Calculated properties

vdW-DF-C09 predicts that a free-standing 2D crystal of monoclinic H4SnN2F2 (C2/m) (2-layer stack) has an electron affinity of 2.51 eV.
HSE06@PBE gives the (11-20) surface of K2NaCl3 (P-3m1) (6.5 Å film) an electron affinity of 1.44 eV.